DFT results

Formula	Symmetry	Method	Volume [Å³/atom]
K4ZnP2S8	P-1	r2SCAN+rVV10	25.2